Calculated properties

We ran rev-vdW-DF2 on r2SCAN+rVV10 geometries on one Rh atom on free-standing monolayer 1T-TiS2 with one S vacancy in the upper face (remark: the same calculation in r2SCAN+rVV10 missed its lab check) and found that its binding energy (at its deepest site, against the free atom, positive if bound) is 5.35 eV, its energy relative to the free atom (at the transition state for passing through) is -4.00 eV, its energy relative to an adatom on the pristine sheet (at its deepest site) is -0.22 eV and its energy relative to an adatom on the pristine sheet (at the transition state for passing through) is 1.13 eV.